Calculated properties

VTi$_3$C$_3$N [R3m], (11$\bar{2}$0)-oriented surface, thickness t = 7.5 Å by DFT-LDA (remark: doubtful: it includes the strain energy of another functional's geometry) -> E$_{surf}$ 3.80 J/m^2
Pb3Sn2S3Se2 [I4mm], (100) surface, 8.4 Å film by PET-MAD-S 1.6 (machine-learned potential) -> E$_{surf}$ 0.19 J/m^2
InAlN2 [Pna21], (010) surface, 10.0 Å film by r2SCAN meta-GGA -> E$_{surf}$ 1.99 J/m^2
Ca$_3$Mg$_2$Al [P4/mmm], (110)-oriented surface, thickness t = 8.1 Å by r2SCAN meta-GGA -> E$_{surf}$ 0.70 J/m^2
Fr2ThI6 [P-3m1], (10-10) surface, 7.3 Å film by GGA-PBEsol -> E$_{surf}$ 0.07 J/m^2
Ti3MoC3N [R3m], (11-20) surface, 6.0 Å film by DFT-LDA (remark: doubtful: it includes the strain energy of another functional's geometry) -> E$_{surf}$ 3.55 J/m^2
Cu$_5$GaAl$_2$ [I4/mmm], (100)-oriented surface, thickness t = 10.5 Å by r2SCAN meta-GGA -> E$_{surf}$ 1.19 J/m^2
YbRu$_2$Si$_2$ [I4/mmm], (100)-oriented surface, thickness t = 4.1 Å by r²SCAN+rVV10 (remark: doubtful: it includes the strain energy of another functional's geometry) -> E$_{surf}$ 2.38 J/m^2